Computed values

| Compound | Space group | Case | Functional | Remark | Result |
|---|---|---|---|---|---|
| SnNi2Zr2 | P4/mbm, #127 | r2SCAN-relaxed structure | PBEsol + Boltzmann transport with a constant relaxation time | the same calculation in r2SCAN missed its lab check on Hall coefficients for a constant mean free path; the mean Hall coefficient's sign depends on the scattering that is assumed; so anisotropic that a polycrystal's value can lie far from the mean | ordinary R_H at 295 K (H ∥ a, low-field limit, negative if electron-like) 1.05 ×10⁻¹⁰ m³/C; low-field ordinary Hall coefficient R_H at 295 K for B ∥ c -3.85 ×10⁻¹⁰ m³/C; direction-averaged ordinary low-field Hall coefficient R_H at 295 K (negative for electrons) -0.586 ×10⁻¹⁰ m³/C |
| Cu2CaP2 | I4/mmm, #139 | r2SCAN-relaxed structure | HSE06 + Boltzmann transport with a constant relaxation time | the same calculation in r2SCAN missed its lab check on Hall coefficients for a constant mean free path; the mean Hall coefficient's sign depends on the scattering that is assumed | ordinary R_H at 295 K (H ∥ a, low-field limit, negative if electron-like) 26.8 ×10⁻¹⁰ m³/C; low-field ordinary Hall coefficient R_H at 295 K for B ∥ c -11.3 ×10⁻¹⁰ m³/C; direction-averaged ordinary low-field Hall coefficient R_H at 295 K (negative for electrons) 14.1 ×10⁻¹⁰ m³/C |
| fcc calcium | Fm-3m, #225 | r2SCAN-relaxed structure | LAK + Boltzmann transport with a constant relaxation time | the same calculation in r2SCAN missed its lab check on Hall coefficients for a constant mean free path | weak-field ordinary Hall coefficient at 295 K -3.94 ×10⁻¹⁰ m³/C |
| barium titanium selenide | P63/mmc, #194 | r2SCAN-relaxed structure | HSE06 + Boltzmann transport with a constant relaxation time | the same calculation in r2SCAN missed its lab check on Hall coefficients for a constant mean free path; without dispersion, so weakly bound layers or chains may lie too far apart; its Fermi surface is small, so slight doping could change this greatly; this method found a gap on its coarse mesh, which may be false; so anisotropic that a polycrystal's value can lie far from the mean | ordinary R_H at 295 K (H ∥ a, low-field limit, negative if electron-like) -134 ×10⁻¹⁰ m³/C; low-field ordinary Hall coefficient R_H at 295 K for B ∥ c 74.5 ×10⁻¹⁰ m³/C; direction-averaged ordinary low-field Hall coefficient R_H at 295 K (negative for electrons) -64.3 ×10⁻¹⁰ m³/C |
| TiAl3-type Ga3Ta | - | - | PBEsol + Boltzmann transport with electron-phonon scattering | the same calculation in r2SCAN missed its lab check on Hall coefficients for a constant mean free path | ordinary R_H at 295 K (H ∥ a, low-field limit, negative if electron-like) -15.5 ×10⁻¹⁰ m³/C; low-field ordinary Hall coefficient R_H at 295 K for B ∥ c 46.9 ×10⁻¹⁰ m³/C; direction-averaged ordinary low-field Hall coefficient R_H at 295 K (negative for electrons) 5.28 ×10⁻¹⁰ m³/C; Hall mobility μ_H limited by electron-phonon scattering (T = 295 K, from orientationally averaged quantities) 19 cm²/(V s) |
| PdNiAs | P-62m, #189 | r2SCAN-relaxed structure | LAK + Boltzmann transport with a constant relaxation time | the same calculation in r2SCAN missed its lab check on Hall coefficients for a constant mean free path | ordinary R_H at 295 K (H ∥ a, low-field limit, negative if electron-like) 1.73 ×10⁻¹⁰ m³/C; low-field ordinary Hall coefficient R_H at 295 K for B ∥ c -2.80 ×10⁻¹⁰ m³/C; direction-averaged ordinary low-field Hall coefficient R_H at 295 K (negative for electrons) 0.220 ×10⁻¹⁰ m³/C |
| PdTiGe | Pnma, #62 | r2SCAN-relaxed structure, b < a < c | r2SCAN + SOC + Boltzmann transport with a constant relaxation time | the same calculation in r2SCAN missed its lab check on Hall coefficients for a constant mean free path; its Fermi surface is small, so slight doping could change this greatly | ordinary R_H at 295 K (H ∥ a, low-field limit, negative if electron-like) -24.1 ×10⁻¹⁰ m³/C; low-field Hall coefficient R_0 for H ∥ b at T = 295 K 73.5 ×10⁻¹⁰ m³/C; low-field ordinary Hall coefficient R_H at 295 K for B ∥ c 39.2 ×10⁻¹⁰ m³/C; direction-averaged ordinary low-field Hall coefficient R_H at 295 K (negative for electrons) 29.6 ×10⁻¹⁰ m³/C |
| GeNb3S6 | P63/mcm, #193 | r2SCAN-relaxed structure | HSE06 + Boltzmann transport with a constant relaxation time | the same calculation in r2SCAN missed its lab check on Hall coefficients for a constant mean free path; so anisotropic that a polycrystal's value can lie far from the mean | ordinary R_H at 295 K (H ∥ a, low-field limit, negative if electron-like) 6.90 ×10⁻¹⁰ m³/C; low-field ordinary Hall coefficient R_H at 295 K for B ∥ c 13.1 ×10⁻¹⁰ m³/C; direction-averaged ordinary low-field Hall coefficient R_H at 295 K (negative for electrons) 8.97 ×10⁻¹⁰ m³/C |
| lanthanum tritelluride | Cmcm, #63 | r2SCAN-optimized geometry with lattice parameters a < c < b | HSE06 + Boltzmann transport with a constant relaxation time | the same calculation in r2SCAN missed its lab check on Hall coefficients for a constant mean free path; without dispersion, so weakly bound layers or chains may lie too far apart; may not be converged; so anisotropic that a polycrystal's value can lie far from the mean; numerically unsure, as it hardly conducts in one direction | ordinary R_H at 295 K (H ∥ a, low-field limit, negative if electron-like) -17.4 ×10⁻¹⁰ m³/C; low-field Hall coefficient R_0 for H ∥ b at T = 295 K 0.535 ×10⁻¹⁰ m³/C; low-field ordinary Hall coefficient R_H at 295 K for B ∥ c -16.5 ×10⁻¹⁰ m³/C; direction-averaged ordinary low-field Hall coefficient R_H at 295 K (negative for electrons) -11.1 ×10⁻¹⁰ m³/C |
| Cu4Zr3Si4 | Immm, #71 | r2SCAN-relaxed structure, a < b < c | HSE06 + Boltzmann transport with a constant mean free path | the same calculation in r2SCAN missed its lab check | ordinary R_H at 295 K (H ∥ a, low-field limit, negative if electron-like) -1.82 ×10⁻¹⁰ m³/C; low-field Hall coefficient R_0 for H ∥ b at T = 295 K 2.84 ×10⁻¹⁰ m³/C; low-field ordinary Hall coefficient R_H at 295 K for B ∥ c 6.96 ×10⁻¹⁰ m³/C; direction-averaged ordinary low-field Hall coefficient R_H at 295 K (negative for electrons) 2.66 ×10⁻¹⁰ m³/C |
| LuNi2Ge2 | I4/mmm | r2SCAN structure | r2SCAN + Boltzmann transport with a constant relaxation time | this method missed its lab check on Hall coefficients for a constant mean free path; the mean Hall coefficient's sign depends on the scattering that is assumed | ordinary R_H at 295 K (H ∥ a, low-field limit, negative if electron-like) 1.70 ×10⁻¹⁰ m³/C; low-field ordinary Hall coefficient R_H at 295 K for B ∥ c -1.18 ×10⁻¹⁰ m³/C; direction-averaged ordinary low-field Hall coefficient R_H at 295 K (negative for electrons) 0.736 ×10⁻¹⁰ m³/C |
| ZrCu2Cd | Fm-3m | r2SCAN structure | r2SCAN + Boltzmann transport with a constant relaxation time | this method missed its lab check on Hall coefficients for a constant mean free path | weak-field ordinary Hall coefficient at 295 K 0.975 ×10⁻¹⁰ m³/C |
| PtSbS | P213, #198 | r2SCAN-relaxed structure | PBEsol + Boltzmann transport with a constant relaxation time | the same calculation in r2SCAN missed its lab check on Hall coefficients for a constant mean free path; the mean Hall coefficient's sign depends on the scattering that is assumed | weak-field ordinary Hall coefficient at 295 K -8.00 ×10⁻¹⁰ m³/C |
| Al2Mg | I41/amd, #141 | r2SCAN-relaxed structure | PBEsol + Boltzmann transport with a constant relaxation time | the same calculation in r2SCAN missed its lab check on Hall coefficients for a constant mean free path | ordinary R_H at 295 K (H ∥ a, low-field limit, negative if electron-like) 0.033 ×10⁻¹⁰ m³/C; low-field ordinary Hall coefficient R_H at 295 K for B ∥ c -0.143 ×10⁻¹⁰ m³/C; direction-averaged ordinary low-field Hall coefficient R_H at 295 K (negative for electrons) -0.026 ×10⁻¹⁰ m³/C |
| Al2NiLu | Cmcm, #63 | r2SCAN-optimized geometry with lattice parameters a < c < b | PBEsol + Boltzmann transport with a constant relaxation time | the same calculation in r2SCAN missed its lab check on Hall coefficients for a constant mean free path; a component's sign depends on the scattering that is assumed; so anisotropic that a polycrystal's value can lie far from the mean | ordinary R_H at 295 K (H ∥ a, low-field limit, negative if electron-like) -0.167 ×10⁻¹⁰ m³/C; low-field Hall coefficient R_0 for H ∥ b at T = 295 K 1.49 ×10⁻¹⁰ m³/C; low-field ordinary Hall coefficient R_H at 295 K for B ∥ c 3.30 ×10⁻¹⁰ m³/C; direction-averaged ordinary low-field Hall coefficient R_H at 295 K (negative for electrons) 1.54 ×10⁻¹⁰ m³/C |
| Ta3Ni2Si | Fd-3m | r2SCAN structure | PBEsol + Boltzmann transport with a constant mean free path | the same calculation in r2SCAN missed its lab check; the mean Hall coefficient's sign depends on the scattering that is assumed | weak-field ordinary Hall coefficient at 295 K -5.96 ×10⁻¹⁰ m³/C |
| C16 NiZr2 | I4/mcm, #140 | - | r2SCAN + Boltzmann transport with electron-phonon scattering | this method missed its lab check on Hall coefficients for a constant mean free path | ordinary R_H at 295 K (H ∥ a, low-field limit, negative if electron-like) 2.60 ×10⁻¹⁰ m³/C; low-field ordinary Hall coefficient R_H at 295 K for B ∥ c -3.32 ×10⁻¹⁰ m³/C; direction-averaged ordinary low-field Hall coefficient R_H at 295 K (negative for electrons) 0.624 ×10⁻¹⁰ m³/C; Hall mobility μ_H limited by electron-phonon scattering (T = 295 K, from orientationally averaged quantities) 0.76 cm²/(V s) |
| LaAu | Cmcm | r2SCAN structure, axes a < c < b | PBEsol + Boltzmann transport with a constant mean free path | the same calculation in r2SCAN missed its lab check; the mean Hall coefficient's sign depends on the scattering that is assumed | ordinary R_H at 295 K (H ∥ a, low-field limit, negative if electron-like) 0.214 ×10⁻¹⁰ m³/C; low-field Hall coefficient R_0 for H ∥ b at T = 295 K -0.526 ×10⁻¹⁰ m³/C; low-field ordinary Hall coefficient R_H at 295 K for B ∥ c 1.82 ×10⁻¹⁰ m³/C; direction-averaged ordinary low-field Hall coefficient R_H at 295 K (negative for electrons) 0.501 ×10⁻¹⁰ m³/C |
| ZnLi2Si | P63/mmc, #194 | r2SCAN-relaxed structure | PBEsol + Boltzmann transport with a constant relaxation time | the same calculation in r2SCAN missed its lab check on Hall coefficients for a constant mean free path; so anisotropic that a polycrystal's value can lie far from the mean | ordinary R_H at 295 K (H ∥ a, low-field limit, negative if electron-like) -18.9 ×10⁻¹⁰ m³/C; low-field ordinary Hall coefficient R_H at 295 K for B ∥ c 13.9 ×10⁻¹⁰ m³/C; direction-averaged ordinary low-field Hall coefficient R_H at 295 K (negative for electrons) -8.00 ×10⁻¹⁰ m³/C |
| RhHfGe | P-62m, #189 | r2SCAN-relaxed structure | PBEsol + Boltzmann transport with a constant mean free path | the same calculation in r2SCAN missed its lab check | ordinary R_H at 295 K (H ∥ a, low-field limit, negative if electron-like) 1.91 ×10⁻¹⁰ m³/C; low-field ordinary Hall coefficient R_H at 295 K for B ∥ c 3.14 ×10⁻¹⁰ m³/C; direction-averaged ordinary low-field Hall coefficient R_H at 295 K (negative for electrons) 2.32 ×10⁻¹⁰ m³/C |
| InMgY | P-62m, #189 | r2SCAN-relaxed structure | LAK + Boltzmann transport with a constant mean free path | the same calculation in r2SCAN missed its lab check; the mean Hall coefficient's sign depends on the scattering that is assumed; so anisotropic that a polycrystal's value can lie far from the mean | ordinary R_H at 295 K (H ∥ a, low-field limit, negative if electron-like) -36.7 ×10⁻¹⁰ m³/C; low-field ordinary Hall coefficient R_H at 295 K for B ∥ c 34.5 ×10⁻¹⁰ m³/C; direction-averaged ordinary low-field Hall coefficient R_H at 295 K (negative for electrons) -12.9 ×10⁻¹⁰ m³/C |
| SnNi3 | P63/mmc, #194 | r2SCAN-relaxed structure | HSE06 + Boltzmann transport with a constant mean free path | the same calculation in r2SCAN missed its lab check; the mean Hall coefficient's sign depends on the scattering that is assumed; so anisotropic that a polycrystal's value can lie far from the mean | ordinary R_H at 295 K (H ∥ a, low-field limit, negative if electron-like) -2.65 ×10⁻¹⁰ m³/C; low-field ordinary Hall coefficient R_H at 295 K for B ∥ c 0.281 ×10⁻¹⁰ m³/C; direction-averaged ordinary low-field Hall coefficient R_H at 295 K (negative for electrons) -1.67 ×10⁻¹⁰ m³/C |
| Au2SrGe2 | I4/mmm, #139 | r2SCAN-relaxed structure | HSE06 + Boltzmann transport with a constant mean free path | the same calculation in r2SCAN missed its lab check | ordinary R_H at 295 K (H ∥ a, low-field limit, negative if electron-like) 1.41 ×10⁻¹⁰ m³/C; low-field ordinary Hall coefficient R_H at 295 K for B ∥ c -1.13 ×10⁻¹⁰ m³/C; direction-averaged ordinary low-field Hall coefficient R_H at 295 K (negative for electrons) 0.565 ×10⁻¹⁰ m³/C |
| Mg4Rh7As6 | Im-3m | r2SCAN structure | PBEsol + Boltzmann transport with a constant mean free path | the same calculation in r2SCAN missed its lab check | weak-field ordinary Hall coefficient at 295 K -1.94 ×10⁻¹⁰ m³/C |
| Ga2PtLi | Fm-3m, #225 | r2SCAN-relaxed structure | HSE06 + Boltzmann transport with a constant relaxation time | the same calculation in r2SCAN missed its lab check on Hall coefficients for a constant mean free path | weak-field ordinary Hall coefficient at 295 K 1.36 ×10⁻¹⁰ m³/C |
| AlAu4 | P213, #198 | r2SCAN-relaxed structure | HSE06 + Boltzmann transport with a constant relaxation time | the same calculation in r2SCAN missed its lab check on Hall coefficients for a constant mean free path; the mean Hall coefficient's sign depends on the scattering that is assumed | weak-field ordinary Hall coefficient at 295 K -2.11 ×10⁻¹⁰ m³/C |
| CuLuSb2 | P4/nmm, #129 | r2SCAN-relaxed structure | PBEsol + Boltzmann transport with a constant relaxation time | the same calculation in r2SCAN missed its lab check on Hall coefficients for a constant mean free path; the mean Hall coefficient's sign depends on the scattering that is assumed; so anisotropic that a polycrystal's value can lie far from the mean | ordinary R_H at 295 K (H ∥ a, low-field limit, negative if electron-like) -4.10 ×10⁻¹⁰ m³/C; low-field ordinary Hall coefficient R_H at 295 K for B ∥ c 0.597 ×10⁻¹⁰ m³/C; direction-averaged ordinary low-field Hall coefficient R_H at 295 K (negative for electrons) -2.54 ×10⁻¹⁰ m³/C |
| TiAl3-type Ga3Hf | - | - | RPBE + Boltzmann transport with electron-phonon scattering | the same calculation in r2SCAN missed its lab check on Hall coefficients for a constant mean free path; the functionals disagree on the Hall coefficient's sign | ordinary R_H at 295 K (H ∥ a, low-field limit, negative if electron-like) -0.409 ×10⁻¹⁰ m³/C; low-field ordinary Hall coefficient R_H at 295 K for B ∥ c 0.317 ×10⁻¹⁰ m³/C; direction-averaged ordinary low-field Hall coefficient R_H at 295 K (negative for electrons) -0.167 ×10⁻¹⁰ m³/C; Hall mobility μ_H limited by electron-phonon scattering (T = 295 K, from orientationally averaged quantities) 1.3 cm²/(V s) |
| BaOs4Sb12 | Im-3 | r2SCAN structure | r2SCAN + Boltzmann transport with a constant mean free path | this method missed its lab check; the bands' parts of the mean Hall coefficient nearly cancel, so unequal scattering could change even its sign | weak-field ordinary Hall coefficient at 295 K 5.98 ×10⁻¹⁰ m³/C |
| Ag2Sr | Imma, #74 | r2SCAN-relaxed structure, a < b < c | r2SCAN + Boltzmann transport with a constant relaxation time | this method missed its lab check on Hall coefficients for a constant mean free path | ordinary R_H at 295 K (H ∥ a, low-field limit, negative if electron-like) -4.49 ×10⁻¹⁰ m³/C; low-field Hall coefficient R_0 for H ∥ b at T = 295 K -2.90 ×10⁻¹⁰ m³/C; low-field ordinary Hall coefficient R_H at 295 K for B ∥ c -1.83 ×10⁻¹⁰ m³/C; direction-averaged ordinary low-field Hall coefficient R_H at 295 K (negative for electrons) -3.07 ×10⁻¹⁰ m³/C |
| LiAg | I41/amd | r2SCAN structure | PBEsol + Boltzmann transport with a constant mean free path | the same calculation in r2SCAN missed its lab check; the lattice has imaginary phonons at 295 K in one or more functionals; the mean Hall coefficient's sign depends on the scattering that is assumed | ordinary R_H at 295 K (H ∥ a, low-field limit, negative if electron-like) -1.23 ×10⁻¹⁰ m³/C; low-field ordinary Hall coefficient R_H at 295 K for B ∥ c -1.25 ×10⁻¹⁰ m³/C; direction-averaged ordinary low-field Hall coefficient R_H at 295 K (negative for electrons) -1.24 ×10⁻¹⁰ m³/C |
| Zr5Sb3P | P63/mcm, #193 | r2SCAN-relaxed structure | r2SCAN + Boltzmann transport with a constant relaxation time | this method missed its lab check on Hall coefficients for a constant mean free path | ordinary R_H at 295 K (H ∥ a, low-field limit, negative if electron-like) -5.97 ×10⁻¹⁰ m³/C; low-field ordinary Hall coefficient R_H at 295 K for B ∥ c -14.5 ×10⁻¹⁰ m³/C; direction-averaged ordinary low-field Hall coefficient R_H at 295 K (negative for electrons) -8.82 ×10⁻¹⁰ m³/C |